Simulation summary

zinc(II) oxide, C on the O site (C_O), charge -1, spin 1/2, about C1 symmetry, nucleus: Zn with 1 C at 1.95 Å and 3 O at 1.99 to 2.03 Å, 1.95 Å from the atom with the most spin
functional: r²SCAN on HSE06 geometries
quadrupole coupling eQVzz/h of ⁶⁷Zn: -18.1 MHz
net spin on the atom (in its Voronoi cell): 0.051 electrons